DFT results

compound	symmetry	system	theory	remark	result
Sn1 Te4 Y2	P-1, no. 2	atomic ordering with P-1 symmetry	WC	doubtful	hole mass (harmonic mean over directions) 0.550 m_e
Bi2 O7 Si2	C2/m, no. 12	(001) plane strained biaxially by +1%	DFT (LDA)	-	hole mass (harmonic mean over directions) 0.865 m_e
Ag2 Mg1 Si1 Te4	I-42m, no. 121	-1% uniaxial strain parallel to [110]	DFT-PBEsol	-	hole mass (harmonic mean over directions) 0.203 m_e; energy relative to the unstrained cell 0.391 meV/atom; uniaxial stress, positive in tension -0.406 GPa
NiAs-type barium oxide	P63/mmc, no. 194	(10-10) plane strained biaxially by -2%	hybrid DFT (HSE06)	doubtful: two programs disagree under PBEsol	hole mass (harmonic mean over directions) 0.914 m_e
SnBrI	Pnma	+0.5% biaxial strain in the (001) plane	r2SCAN+rVV10	-	hole mass (harmonic mean over directions) 0.586 m_e; energy relative to the unstrained cell 0.145 meV/atom; mean in-plane stress, positive in tension 0.135 GPa
InSiTe3	-	sheet, +3% biaxial strain in its plane	DFT (r2SCAN)	-	hole mass (harmonic mean over directions) 0.404 m_e; energy relative to the unstrained cell 16.97 meV/atom; mean in-plane stress, positive in tension 1.957 N/m
layered perovskite strontium orthotitanate	-	(001) plane strained biaxially by +1%	vdW-DF-cx	-	hole mass (harmonic mean over directions) 1.465 m_e; energy relative to the unstrained cell 2.185 meV/atom; mean in-plane stress, positive in tension 2.677 GPa
As1 F1 O1	Cc, no. 9	(100) plane strained biaxially by +2%	PBEsol+D3(BJ)	-	hole mass (harmonic mean over directions) 1.681 m_e
Pb7SSe5Te	R3m	-	DFT (r2SCAN)	doubtful	hole mass (harmonic mean over directions) 0.141 m_e
Sn3O4	P21/c	-1.5% uniaxial strain along [001]	rev-vdW-DF2	-	hole mass (harmonic mean over directions) 3.061 m_e; energy relative to the unstrained cell 0.918 meV/atom; uniaxial stress, positive in tension -1.085 GPa
Ge1 Li2 Pb1 S3 Se1	Cm, no. 8	-	WC	doubtful	hole mass (harmonic mean over directions) 0.498 m_e
CsK5P2	P3m1	-	PBEsol+D3(BJ)	doubtful: the gap is so narrow that the bands may be inverted	hole mass (harmonic mean over directions) 1.773 m_e
AlBN2	P-4m2	-3% biaxial strain in the (110) plane	WC	doubtful	hole mass (harmonic mean over directions) 0.943 m_e
SbPTe2S4	P1	on the lattice of AsPTe2S4	DFT (LDA)	-	hole mass (harmonic mean over directions) 0.605 m_e
Ba2 Hf1 O9 Sr1 Zr2	P-3m1, no. 164	-	DFT (r2SCAN)	doubtful	hole mass (harmonic mean over directions) 1.265 m_e
phosphorus pentachloride	P4/nmm, no. 129	-	v2-sregTM	-	hole mass (harmonic mean over directions) 1.947 m_e
calcium selenide	R-3m, no. 166	-	HSE06+D3	doubtful	hole mass (harmonic mean over directions) 1.256 m_e
cadmium aluminate	Imma, no. 74	(001) plane strained biaxially by +3%	r2SCAN+SOC	-	hole mass (harmonic mean over directions) 1.100 m_e; energy relative to the unstrained cell 15.06 meV/atom; mean in-plane stress, positive in tension 7.244 GPa
Mg1 O6 Sn5	P4mm, no. 99	P = 3 GPa	rev-vdW-DF2	doubtful: the gap is so narrow that the bands may be inverted	hole mass (harmonic mean over directions) 1.727 m_e
NaLiSc2S4	P3m1	-1.5% biaxial strain in the (0001) plane	DFT-PBEsol	-	hole mass (harmonic mean over directions) 0.480 m_e; energy relative to the unstrained cell 4.091 meV/atom; mean in-plane stress, positive in tension -2.305 GPa
Al4 S2 Si1 Sn1	I-4, no. 82	-	DFT (r2SCAN)	-	hole mass (harmonic mean over directions) 0.412 m_e
silica	P1, no. 1	+1% uniaxial strain parallel to [100]	hybrid DFT (HSE06)	doubtful	hole mass (harmonic mean over directions) 4.400 m_e
Cd1 Mg5 S2 Se4	P1, no. 1	-	DFT (r2SCAN)	-	hole mass (harmonic mean over directions) 0.582 m_e
F6 Pa1 Rb1	Cmme, no. 67	-	rVV10	doubtful	hole mass (harmonic mean over directions) 4.682 m_e